Simulation summary

Within r2SCAN, Au (space group Fm-3m) (in tension along [111], other stresses relaxed) (remark: not checked against measurements; approximate; only a few wavevectors were tested) is found to have a true stress at the first instability (an elastic one) of 3.17 GPa and an engineering tensile strain at the first instability of 4.5 %.